First-principles data

- Ag2Ba2S2Se (space group C2/m, No. 12), +1.5% biaxial strain in the (001) plane: r2SCAN meta-GGA volume 29.1 Å³ per atom